stannite Ag2CdGeSe4, vacant Se site
functional: r2SCAN+rVV10 with HSE06 band edges
unpaired electron number in the q = +2 state: 0.00
unpaired electron number in the q = 0 state: 0.00
unpaired electron number in the q = -1 state: 1

Sr2O(CN2) (R-3m), antisite N on the O sublattice
functional: r2SCAN with HSE06 band edges
unpaired electron number in the q = +3 state: 2
unpaired electron number in the q = +1 state: 0.00
unpaired electron number in the q = 0 state: 1
unpaired electron number in the q = -1 state: 0.00

In2Ti2O7 (C2/m), interstitial O
functional: r2SCAN with HSE06 band edges
remark: further charges may be stable
unpaired electron number in the q = +2 state: 0.00
unpaired electron number in the q = +1 state: 1
unpaired electron number in the q = 0 state: 0.00
unpaired electron number in the q = -2 state: 0.00

magnesium mercury oxide Mg3HgO4 (Cmmm), substitutional Li impurity at the Mg site, Wyck. 4f, x/a = 0.25, y/b = 0.25, z/c = 0.5
functional: r2SCAN with HSE06 band edges
remark: further charges may be stable
unpaired electron number in the q = 0 state: 1
unpaired electron number in the q = -1 state: 0.00

MgSO4 (Pnma), Cu interstitial defect
functional: r2SCAN with HSE06 band edges
remark: further charges may be stable
unpaired electron number in the q = +2 state: 1
unpaired electron number in the q = +1 state: 0.00
unpaired electron number in the q = -1 state: 0.00

rhombohedral BS, vacant B site
functional: r2SCAN+rVV10 with HSE06 band edges
remark: further charges may be stable
unpaired electron number in the q = -1 state: 0.00
unpaired electron number in the q = -2 state: 1

K4GeSe4 (P-43n), N on Se's site, site 8e at 0.4 0.4 0.4
functional: r2SCAN+rVV10 with HSE06 band edges
unpaired electron number in the q = +1 state: 0.00
unpaired electron number in the q = 0 state: 1
unpaired electron number in the q = -1 state: 0.00

copper mercury aluminum sulfide CuHg2AlS4 (I-4), substitutional Mn impurity at the Cu site
functional: r2SCAN with HSE06 band edges
remark: further charges may be stable
unpaired electron number in the q = +1 state: 5

Sr5V3O12F (P63/m), substitutional Cl impurity at the O site, crystallographic site 12i, (x, y, z) = (0.09, 0.34, 0.57)
functional: r2SCAN with HSE06 band edges
remark: further charges may be stable
unpaired electron number in the q = +1 state: 0.00
unpaired electron number in the q = 0 state: 1

LiNbO3-type ZnGeO3 (R3c), interstitial Ge
functional: r2SCAN with HSE06 band edges
unpaired electron number in the q = +4 state: 0.00
unpaired electron number in the q = +3 state: 1
unpaired electron number in the q = +2 state: 0.00
unpaired electron number in the q = +1 state: 1
unpaired electron number in the q = 0 state: 0.00

CsTaB2O6 (Pmn21), substitutional Be impurity at the B site
functional: r2SCAN with HSE06 band edges
remark: further charges may be stable
unpaired electron number in the q = 0 state: 1
unpaired electron number in the q = -1 state: 0.00

scandium indium oxide Sc2In4O9 (P-3c1), vacant In site, crystallographic site 4d, x/a = 1/3, y/b = 2/3, z/c = 0.02
functional: r2SCAN with HSE06 band edges
remark: further charges may be stable
unpaired electron number in the q = +3 state: 0.00
unpaired electron number in the q = +2 state: 1
unpaired electron number in the q = +1 state: 2
unpaired electron number in the q = -2 state: 1
unpaired electron number in the q = -3 state: 0.00